Calculated properties

1. Zn<sub>4</sub>NiCu<sub>3</sub> (I4/mmm, No. 139): PET-OMat-S (machine-learned potential) incompressibility 120 GPa
2. Si<sub>2</sub>CGe (P3m1, No. 156), neutral missing Si atom (V<sub>Si</sub>) (site 2 of 4), vs. pure elements, 32 atoms/cell: optB88-vdW (remark: doubtful: it includes the strain energy of another functional's geometry) ΔE<sub>f</sub> -0.21 eV
3. spinel MnCr2S4 (Fd-3m), neutral Mn-on-Cr antisite, 28-atom cell: DFT (PBE) (remark: not the ground state; doubtful: the moment doesn't fit the electron count, so bands are partly filled on this k-mesh) total magnetic moment per cell 44.67 μ_B, largest local magnetic moment (spin contribution) 4.069 μ_B
4. AgNa<sub>3</sub>I<sub>4</sub> (P-43m, No. 215): DFT (PBE) incompressibility 13 GPa
5. PbTa<sub>3</sub> (Pm-3n, No. 223), Zr incorporated on the Ta sublattice (Zr<sub>Ta</sub>), substitution level 1/24: PET-MAD-S 1.6 (machine-learned potential) substitutional energy -0.46 eV
6. LaMnSi (P4/nmm), In substituting for Si, 25% In: DFT (PBE) lattice parameter along the a axis 4.202 Å, unit-cell edge length c 7.404 Å, ⟨d<sub>NN</sub>⟩ (dopant site, 4-fold coordination) 2.682 Å, ΔV<sub>atom</sub>/V<sub>atom</sub> 4.243 %
7. HfTaSe4 (C2/m), sheet, 2 layers: r2SCAN+SOC density of states within about 0.2 eV of the Fermi energy 0.367 states/eV per atom
8. Ni<sub>2</sub>SeS (P-6m2, No. 187), (11-20) slab, 3.6-Å-thick slab: DFT-LDA calculated band gap E<sub>g</sub> 0.00 eV
9. AlGaPSb (P3m1, No. 156), neutral antisite P on the Ga sublattice (P<sub>Ga</sub>), supercell size: 36 atoms: DFT (PBEsol) average displacement of first-nearest-neighbor atoms away from the defect site 0.020 Å, displacement d<sub>max</sub> of the most displaced host atom 0.130 Å
10. Ge<sub>15</sub>Si (Pm, No. 6), neutral missing Ge atom (V<sub>Ge</sub>) (site 2 of 15), supercell size: 32 atoms: DFT (PBE) calculated E<sub>LUMO</sub> − E<sub>HOMO</sub> 0.000 eV
11. 2H-metallic silver, (0001) slab, 9.5-Å-thick slab: PET-MAD-S 1.6 (machine-learned potential) surface energy γ 0.90 J m⁻²; vs observed: Ag (Fm-3m): mean surface energy 1.14 J/m² (crystal-vapour)
12. SnGeSiN4 (Pm), Al substituting for Ge (site 1 of 2), 1 in 4: revPBE+D3(BJ) (remark: doubtful: the moment doesn't fit the electron count, so bands are partly filled on this k-mesh) total magnetic moment per cell 0.702 μ_B, largest local magnetic moment (spin contribution) 0.330 μ_B